We ran r2SCAN meta-GGA on Cu5Te2S2 [C2/m] and found that its density is 6.02 g/cm³.

When SrSn2Se4 [I222] is calculated with r2SCAN+rVV10, the density is 5.17 g/cm³. Experiment gives SrSn2Se4 (orthorhombic) a density of 5.245 g/cm³ (calculated from X-ray cell).

We ran r2SCAN+rVV10 on MoSe2 [P-6m2] (remark: elastically unstable) and found that its density is 6.23 g/cm³. When MoSe2 (hexagonal, P63/mmc) is measured, the density is 6.9 g/cm³ (298 K).

When Sr2Rh3CuSb4 [P-4m2] is calculated with r2SCAN meta-GGA, the density is 7.72 g/cm³.

When Mg5Pd3 [I4/mcm] is calculated with r2SCAN meta-GGA, the density is 5.20 g/cm³.

When Sr2GeF8 [C2/m] is calculated with r2SCAN meta-GGA (remark: elastically unstable), the density is 4.09 g/cm³.

When Ca3Fe3SbSi2O14 [P321] is calculated with r2SCAN+U, the density is 3.94 g/cm³.

When YSn3 [Amm2] is calculated with r2SCAN meta-GGA, the density is 6.84 g/cm³.

We ran r2SCAN meta-GGA on PuCo2Si2 [I4/mmm] and found that its density is 9.47 g/cm³.

When Sr2Zn4In3Sn [P-4m2] is calculated with r2SCAN meta-GGA, the density is 6.22 g/cm³.

When AgNO2 [Imm2] is calculated with r2SCAN+rVV10 (remark: elastically unstable), the density is 4.99 g/cm³. Experiment gives it a density of 4453 kg/m³, or 4.453 g/cm³ (298 K).

When Mg4Ag3Ga5 [P-1] is calculated with r2SCAN meta-GGA, the density is 5.73 g/cm³.

We ran r2SCAN+rVV10 on Sb2P4O13 [C2/c] and found that its density is 3.71 g/cm³.

When K3Fe5(PO4)6 [C2/c] is calculated with r2SCAN+U, the density is 2.96 g/cm³.

We ran r2SCAN meta-GGA on Ca2PtZn4Ge3 [P-4m2] and found that its density is 6.76 g/cm³.

We ran r2SCAN meta-GGA on V3Ni4Pt4 [Immm] and found that its density is 13.7 g/cm³.